{"compound": "monoclinic IrCoGeSi (0 0 1) surface", "space_group": "P21", "system": "9.6 Å film", "method": "PET-OMat-S (machine-learned potential)", "specific surface energy [J/m2]": 1.26}
{"compound": "tetragonal Hf3Ge2 (1 0 0) surface", "space_group": "P4/mbm", "system": "7.1 Å film", "method": "PBE", "remark": "doubtful: it includes the strain energy of another functional's geometry", "specific surface energy [J/m2]": 2.16}
{"compound": "cubic MnRh (1 1 0) surface", "space_group": "Pm-3m", "system": "16.9 Å film", "method": "PET-OMat-S (machine-learned potential)", "specific surface energy [J/m2]": 1.94}
{"compound": "orthorhombic MgAg2 (0 0 1) surface", "space_group": "Immm", "system": "13.3 Å film", "method": "PET-OMAD-S (machine-learned potential)", "specific surface energy [J/m2]": 1.25}
{"compound": "tetragonal RhPb2 (1 0 1) surface", "space_group": "I4/mcm", "system": "4.4 Å film", "method": "PBE", "remark": "doubtful: it includes the strain energy of another functional's geometry", "specific surface energy [J/m2]": 0.60}
{"compound": "corundum-type Ti2O3", "space_group": "R-3c", "system": "(0001) surface, 9.3 Å film", "method": "MACE-MPA-0 (machine-learned potential)", "specific surface energy [J/m2]": 1.19}
{"compound": "tetragonal LiGaO2 (0 0 1) surface", "space_group": "I41/amd", "system": "10.7 Å film", "method": "SevenNet-l3i5 (machine-learned potential)", "specific surface energy [J/m2]": 0.99}
{"compound": "hcp Pb (0001) surface", "system": "8.7 Å film", "method": "EAM (force field)", "specific surface energy [J/m2]": 0.35, "experimental value": "Pb (fcc, Fm-3m): mean surface energy 0.61 J/m² (value for 0 K)"}
{"compound": "rutile SnO2 (1 0 0) surface", "space_group": "P42/mnm", "system": "4.8 Å film", "method": "rigid-ion Morse (force field)", "specific surface energy [J/m2]": 2.17}
{"compound": "CsTlClI", "space_group": "P4mm", "system": "(110) surface, 3.5 Å film", "method": "PET-OMat-S (machine-learned potential)", "specific surface energy [J/m2]": 0.09}
{"compound": "monoclinic Ni2Cu5 (1 0 0) surface", "space_group": "C2/m", "system": "8.2 Å film", "method": "EAM (force field)", "specific surface energy [J/m2]": 2.44}
{"compound": "monoclinic Mo3Ag2 (1 0 0) surface", "space_group": "C2/m", "system": "6.8 Å film", "method": "r2SCAN+SOC", "remark": "doubtful: it includes the strain energy of another functional's geometry", "specific surface energy [J/m2]": 2.87}
{"compound": "monoclinic Nb4V2C3 (1 1 0) surface", "space_group": "C2/m", "system": "9.0 Å film", "method": "r2SCAN", "remark": "doubtful: it includes the strain energy of another functional's geometry", "specific surface energy [J/m2]": 3.19}
{"compound": "orthorhombic Co3Cu2 (0 0 1) surface", "space_group": "Immm", "system": "12.6 Å film", "method": "MEAM (force field)", "specific surface energy [J/m2]": 1.54}
{"compound": "tetragonal SnBi (1 0 0) surface", "space_group": "I-4m2", "system": "15.5 Å film", "method": "PBE", "specific surface energy [J/m2]": 0.25}
{"compound": "rock-salt BaTe", "space_group": "Fm-3m", "system": "(110) surface, 4.9 Å film", "method": "PBEsol", "specific surface energy [J/m2]": 0.47}
{"compound": "trigonal HfZr2N3 (10-10) surface", "space_group": "P-3m1", "system": "11.1 Å film", "method": "SevenNet-0 (machine-learned potential)", "specific surface energy [J/m2]": 2.00}
{"compound": "rock salt LuSe (1 1 0) surface", "space_group": "Fm-3m", "system": "11.9 Å film", "method": "PBE+D4", "remark": "doubtful: it includes the strain energy of another functional's geometry", "specific surface energy [J/m2]": 1.04}
{"compound": "cubic SrSi2 (0 0 1) surface", "system": "9.7 Å film", "method": "PET-OMAD-S (machine-learned potential)", "specific surface energy [J/m2]": 0.81}
{"compound": "orthorhombic LiGaSSe (1 0 0) surface", "space_group": "Pmn21", "system": "3.9 Å film", "method": "PET-OMat-S (machine-learned potential)", "specific surface energy [J/m2]": 0.19}
{"compound": "orthorhombic CoNiAl2 (1 1 0) surface", "space_group": "Pmm2", "system": "4.3 Å film", "method": "PBE", "specific surface energy [J/m2]": 1.32}
{"compound": "reidite (ZrSiO4)", "space_group": "I41/a", "system": "(0 0 1) surface plane, 7.8 Å film", "method": "PBE", "remark": "doubtful: it includes the strain energy of another functional's geometry", "specific surface energy [J/m2]": 0.84}
{"compound": "tetragonal Ba3In2O6 (1 0 1) surface", "space_group": "I4/mmm", "system": "12.3 Å film", "method": "PBEsol", "specific surface energy [J/m2]": 0.69}
{"compound": "NbReSi4", "space_group": "C2/m", "system": "(100) surface, 7.9 Å film", "method": "PET-OMat-S (machine-learned potential)", "specific surface energy [J/m2]": 1.82}
{"compound": "monoclinic OsRuAl4 (1 0 0) surface", "space_group": "C2/m", "system": "12.5 Å film", "method": "WC", "remark": "doubtful: it includes the strain energy of another functional's geometry", "specific surface energy [J/m2]": 1.92}
{"compound": "monoclinic HfO2 (0 1 0) surface", "system": "5.2 Å film", "method": "PBEsol", "specific surface energy [J/m2]": 2.67}
{"compound": "cubic In (1 1 1) surface", "space_group": "Fm-3m", "system": "10.7 Å film", "method": "PET-OMAD-S (machine-learned potential)", "specific surface energy [J/m2]": 0.39, "experimental value": "In (I4/mmm): mean surface energy 0.63 J/m² (generally measured just below the melting point)"}
{"compound": "orthorhombic ZrNbZn2 (0 1 0) surface", "space_group": "Amm2", "system": "4.7 Å film", "method": "optB88-vdW", "remark": "doubtful: it includes the strain energy of another functional's geometry", "specific surface energy [J/m2]": 1.79}
{"compound": "orthorhombic AuIn4 (0 0 1) surface", "space_group": "Ccce", "system": "12.8 Å film", "method": "RPBE", "remark": "doubtful: it includes the strain energy of another functional's geometry", "specific surface energy [J/m2]": 0.39}
{"compound": "MnFe", "space_group": "P4/mmm", "system": "(110) surface, 5.1 Å film", "method": "LDA", "remark": "doubtful", "specific surface energy [J/m2]": 4.35}
{"compound": "orthorhombic SiGeO4 (0 1 0) surface", "space_group": "Cmmm", "system": "12.4 Å film", "method": "rigid-ion Morse (force field)", "specific surface energy [J/m2]": 1.85}
{"compound": "trigonal Ca2NCl (11-20) surface", "space_group": "P-3m1", "system": "5.4 Å film", "method": "PBEsol", "specific surface energy [J/m2]": 1.12}